formula  symmetry  functional  result
Nb5Fe4Au  P4/mmm  hybrid DFT (HSE06)  DOS near E_F (about ±0.2 eV) 0.598 states/eV per atom; spin polarisation near the Fermi level -3.03 %; highest spin magnetic moment among all atomic sites 2.357 μ_B
PuIr3B2  P6/mmm  DFT (r2SCAN)  DOS near E_F (about ±0.2 eV) 0.384 states/eV per atom; spin polarisation near the Fermi level 64.36 %; Voigt–Reuss–Hill shear modulus 147.1 GPa; Hill-averaged Young's modulus 371.5 GPa; C11 439.1 GPa; C12 161.8 GPa